crystal & symmetry & system & functional & remark & result \\
\hline
NaLaS$_2$O$_8$ & P-1 & substitutional Eu on the La site, 1/4 substitution & hybrid DFT (HSE06) & - & calculated width of the largest electronic gap close to E$_F$ 3.823 eV; calculated gap between the highest occupied and lowest unoccupied levels 2.350 eV; net μ$_{spin}$ per cell 6 μ_B; highest spin magnetic moment among all atomic sites 5.992 μ_B \\
Y$_2$CoNiO$_6$ & R-3 & - & r2SCAN+rVV10 & - & calculated width of the largest electronic gap close to E$_F$ 0.319 eV; calculated gap between the highest occupied and lowest unoccupied levels 0.287 eV \\
InAlAsSb & Pm & - & r2SCAN0 & - & calculated width of the largest electronic gap close to E$_F$ 1.899 eV; calculated gap between the highest occupied and lowest unoccupied levels 1.899 eV \\
La$_3$SO$_3$ & R-3 & substitutional As on the S site, 1/4 substitution & hybrid DFT (HSE06) & - & calculated width of the largest electronic gap close to E$_F$ 0.787 eV; calculated gap between the highest occupied and lowest unoccupied levels 0.343 eV; net μ$_{spin}$ per cell 1 μ_B; highest spin magnetic moment among all atomic sites 0.029 μ_B \\
calcium tungsten oxide & C2/c & - & optPBE-vdW & - & calculated width of the largest electronic gap close to E$_F$ 3.959 eV; calculated gap between the highest occupied and lowest unoccupied levels 3.959 eV \\
Cd$_2$HgZn$_2$Te$_5$ & Cm & substitutional Al on the Cd site (site 1 of 2), 1/6 substitution & DFT (r2SCAN) & doubtful & calculated width of the largest electronic gap close to E$_F$ 0.547 eV \\
Nb4Co5Sb5 & I-4 & Zr substituting for Nb, 1 in 8 & hybrid DFT (HSE06) & doubtful: the k-mesh, or the interpolation on it, may be too coarse & calculated width of the largest electronic gap close to E$_F$ 1.380 eV \\
CaAl2O4 & P21/m & C substituting for O (site 3 of 4), 6.25% C & DFT (PBEsol) & doubtful & calculated width of the largest electronic gap close to E$_F$ 2.467 eV \\
MgCu$_2$GeTe$_4$ & I-42m & substitutional As on the Te site, doped with 5% arsenic & hybrid DFT (HSE06) & - & calculated width of the largest electronic gap close to E$_F$ 0.854 eV; calculated gap between the highest occupied and lowest unoccupied levels 0.000 eV \\
GaAl$_5$PAs$_5$ & R3 & neutral As vacancy (site 1 of 3), cell size N$_{atoms}$ = 24 & hybrid DFT (HSE06) & doubtful & calculated width of the largest electronic gap close to E$_F$ 0.800 eV; net μ$_{spin}$ per cell 1 μ_B \\
lithium niobate-type zinc metagermanate & - & substitutional Fe on the Ge site, 1/8 substitution & HSEsol & - & calculated width of the largest electronic gap close to E$_F$ 2.604 eV; calculated gap between the highest occupied and lowest unoccupied levels 0.000 eV; net μ$_{spin}$ per cell 4 μ_B; highest spin magnetic moment among all atomic sites 3.719 μ_B \\
LiScPb$_2$O$_6$ & R3 & substitutional In on the Pb site (site 1 of 2), doped with 25% indium & hybrid DFT (HSE06) & doubtful: the cells may be in different spin or electronic states, so their differences needn't come from the stated change & calculated width of the largest electronic gap close to E$_F$ 1.335 eV; calculated gap between the highest occupied and lowest unoccupied levels 0.172 eV \\